DFT results

Sr2Ca4TeSeS4 [C2] by PBEsol => mean electronic dielectric constant ε<sub>∞</sub> 5.514, n<sub>∞</sub> (orientational average) 2.348
ZnPd2Cu [Fm-3m], -1.6% biaxial strain in the (110) plane by PBEsol => calculated energy band gap 0.00 eV
Pb4CdS4Se [R3m] by r²SCAN (remark: without LO-TO splitting) => highest Γ-point phonon frequency 240 cm^-1
Na<sub>2</sub>AcBiSe<sub>4</sub> [P2/m] by HSE06 => calculated energy band gap 2.04 eV
BaSrAgBi [F-43m], biaxially strained by +1.5% in the (111) plane by HISS => calculated energy band gap 0.25 eV
CsLi2AsBr6 [R-3, No. 148] by r²SCAN+SOC => harmonic mean of the directional hole effective masses 2.680 m_e
Pd<sub>2</sub>Ni<sub>3</sub>Sn<sub>2</sub> [R-3m] by r²SCAN => volumetric mass density 10.18 g cm⁻³, avg. NN distance r<sub>NN</sub> 2.567 Å, cell parameter a 4.263 Å, lattice constant c 19.48 Å, average nearest-neighbor distance at the 11-coordinate Pd site 2.793 Å
K<sub>2</sub>Li<sub>2</sub>PtO<sub>4</sub> [C2/m], uniaxial strain ∥ [001]: -0.5% by PBEsol => wavenumber of the lowest-lying optical phonon at the Brillouin zone centre (negative if imaginary) 85.23 cm^-1
Li<sub>2</sub>RaGeSe<sub>4</sub> [I-42m] by r²SCAN => ε(0) 9.1
YIrP<sub>2</sub> [I-4m2] by LDA => near-Fermi-level density of states (DOS, window half-width ≈ 0.2 eV) 0.446 states/eV per atom, mean Fermi speed 4.565 10⁵ m/s
SrAg<sub>5</sub> [F-43m], at a pressure of 1.5 GPa by PBEsol (remark: without LO-TO splitting) => highest Γ-point phonon frequency 239 cm^-1
InBi (indium bismuthide) [P4/nmm], biaxially strained by +1.6% in the (001) plane by rev-vdW-DF2 => wavenumber of the lowest-lying optical phonon at the Brillouin zone centre (negative if imaginary) 39.28 cm^-1